First-principles data

According to r2SCAN+rVV10 with HSE06 band edges, Cd(0001)/LiTaO3(10−10) (lithium niobate structure) has an electron barrier height of 0.791 eV.
At the r2SCAN+rVV10 level, tetragonal SnF4(001) deposited on cubic Cu2O(110) shows a shortest nearest-neighbor distance across the interface of 1.86 angstrom and an interfacial dipole energy of 2.77 eV.
According to HSE06, BiMgZnInO6 in Pna21 has a computed E_g^dir of 2.20 eV and a computed energy gap including spin-orbit interaction of 2.22 eV.
At the r²SCAN level, the (100) surface of Ti3AlN in Pm-3m shows an E_surf of 1.80 J m-2.
At the r2SCAN+rVV10 level, cubic SrF2(111) deposited on orthorhombic BaCO3(100) shows a work of separation of 0.477 J m-2, a shortest nearest-neighbor distance across the interface of 2.55 angstrom and an interfacial dipole energy of 0.438 eV.
According to r2SCAN+rVV10 with HSE06 band edges, a film of orthorhombic AlGaN2(010) [wurtzite (10-10)] on tetragonal AuI(001) has a ΔE_v (AlGaN2 relative to AuI) of -1.17 eV and a ΔE_c (AlGaN2 relative to AuI) of 1.12 eV.
According to r2SCAN+rVV10, cubic CaTe(100) deposited on orthorhombic SrCaSn(100) has a work of separation of 0.481 J m-2, a shortest nearest-neighbor distance across the interface of 3.22 angstrom and an interfacial dipole energy of 0.383 eV.
According to r2SCAN+rVV10 with HSE06 band edges, Ta(110)/AlF3(01−12) (rhombohedral trifluoride structure) has an electron barrier height of 3.05 eV.
According to HSE06 with r2SCAN's spin-orbit shift, a MgAl2S4/PtO2 van der Waals heterostructure has a computed band gap E_g of PtO2 of 3.43 eV and a computed band gap E_g of MgAl2S4 of 3.02 eV.
At the r2SCAN+rVV10 level, cubic LiBr(110) deposited on cubic MgSc2S4(110), fit 2 shows a work of separation of 0.653 J m-2, a shortest nearest-neighbor distance across the interface of 2.44 angstrom and an interfacial dipole energy of 0.0667 eV.
According to r2SCAN+rVV10, V(110) on HfO2(001) (tetragonal zirconia structure) (remark: this method failed a lab check: a work of adhesion's change between two substrates) has a work of separation of 2.89 J m-2, a work of adhesion (capped at twice the metal surface energy) of 2.89 J m-2 and a contact angle of 90.6 degrees.
According to r2SCAN+rVV10 with HSE06 band edges, Fm-3m SrF2(111) on P-3m1 Li2CeP2(0001) has a ΔE_v (SrF2 relative to Li2CeP2) of -5.27 eV and a ΔE_c (SrF2 relative to Li2CeP2) of 2.37 eV.
At the r2SCAN+rVV10 level, Fm-3m KCl(100) on P63mc CdS(11-20) shows a work of separation of 0.230 J m-2, a shortest nearest-neighbor distance across the interface of 2.67 angstrom and an interfacial dipole energy of -0.877 eV.
At the r2SCAN+rVV10 with HSE06 band edges level, a film of rhombohedral Al2O3(0001) on orthorhombic CsO(011) shows a ΔE_v (Al2O3 relative to CsO) of -2.91 eV and a ΔE_c (Al2O3 relative to CsO) of 2.05 eV.
According to r2SCAN+rVV10, Sc3Bi in Pm-3m has a V/N of 23.6 A^3/atom.
According to r2SCAN+rVV10 with HSE06 band edges, RuAl(110) on LaScO3(100) (orthorhombic perovskite structure) has an electron barrier height of 1.66 eV.
At the r2SCAN+rVV10 with HSE06 band edges level, P-6m2 MoP(0001) on P-3m1 MgCl2(0001), fit 2 (remark: this method failed a lab check: a barrier's change between two metals on one substrate) shows an electron barrier height of 0.744 eV and a hole barrier height of 6.26 eV.
At the r2SCAN+rVV10 level, rhombohedral Sb2Te3(0001) deposited on orthorhombic Ag5SbS4(010), fit 2 shows a work of separation of 0.260 J m-2, a shortest nearest-neighbor distance across the interface of 3.35 angstrom and an interfacial dipole energy of -0.279 eV.
According to r2SCAN+rVV10 with HSE06 band edges, Fm-3m TaC(100) on Cmce BaB2Se6(001) (remark: this method failed a lab check: a barrier's change between two metals on one substrate) has an electron barrier height of 0.519 eV and a hole barrier height of 2.07 eV.
According to r2SCAN+rVV10, Pm-3m RbHgF3(100) on P63mc CdSe(10-10) has a work of separation of 1.04 J m-2, a shortest nearest-neighbor distance across the interface of 2.19 angstrom and an interfacial dipole energy of -1.60 eV.
At the r2SCAN+rVV10 with HSE06 band edges level, Fm-3m SrO(100) on Pnma GeSe(001) shows a ΔE_v (SrO relative to GeSe) of -2.44 eV and a ΔE_c (SrO relative to GeSe) of 1.00 eV.
At the r²SCAN level, the (10-12) facet of Y3CuGeS7 in P63 shows an E_surf of 0.75 J m-2.
According to r2SCAN+rVV10, orthorhombic Ag3Sn(100) deposited on cubic HoTl(111) has a work of separation of 1.78 J m-2, a shortest nearest-neighbor distance across the interface of 2.84 angstrom and a contact potential difference Φ(Ag3Sn) − Φ(HoTl) of 1.62 eV.
According to an estimate of the branch point (r2SCAN+rVV10), Mg5Al2Te8 in I-4m2 has an E_BP − E_VBM of 1.12 eV.
At the r2SCAN+rVV10 with HSE06 band edges level, hexagonal Ru(10-10)/hexagonal AlN(10-10), fit 2 (remark: this method failed a lab check: a barrier's change between two metals on one substrate) shows an electron barrier height of 3.10 eV and a hole barrier height of 2.54 eV.
According to a dielectric-dependent hybrid+SOC, the β-Al0.75In0.25GaO3/β-AlGaO3 heterojunction, (010) orientation, at the in-plane lattice constant of β-AlGaO3 has a ΔE_c (β-AlGaO3 relative to β-Al0.75In0.25GaO3) of 0.654 eV, a computed band gap E_g of β-Al0.75In0.25GaO3 of 5.66 eV and a computed band gap E_g of β-AlGaO3 of 6.41 eV.
At the r2SCAN+rVV10 level, cubic Ag(100) deposited on orthorhombic SrHfO3(010) (remark: this method failed a lab check: work of separation) shows a work of separation of 1.12 J m-2.
At the r2SCAN+rVV10 level, W(110) on Ta2O5(111) (B-type pentoxide structure) shows a film–substrate separation of 1.43 angstrom.
According to r2SCAN+rVV10 with HSE06 band edges, Fm-3m KF(100) on R-3m CuCrO2(1-102) has a ΔE_v (KF relative to CuCrO2) of -4.40 eV and a ΔE_c (KF relative to CuCrO2) of 0.740 eV.
According to r²SCAN, TaGe2 on Ge(110) has an interfacial energy per unit area (γ_int) of 1.04 J m-2.
At the r2SCAN+rVV10 level, Pm-3m MgPd(110) on Immm V3B4(001) shows a work of separation of 2.91 J m-2, a shortest nearest-neighbor distance across the interface of 2.50 angstrom and a contact potential difference Φ(MgPd) − Φ(V3B4) of 0.117 eV.
According to r2SCAN+rVV10, cubic ZnS(110) deposited on tetragonal CdZnTe2(100) [zincblende (110)] has a work of separation of 0.206 J m-2, a shortest nearest-neighbor distance across the interface of 2.72 angstrom and an interfacial dipole energy of 0.206 eV.